Calculated properties

At the LAK level, monoclinic Al2LaO6Y (space group P21/c, No. 14) (remark: doubtful: it includes the strain energy of another functional's geometry) shows an E_form of -3.44 eV atom⁻¹.
According to DFT (r2SCAN), CuZr (space group Pm-3m) (+1% uniaxial strain along [110]) has an average volume per atom of 17.3 Å³/atom.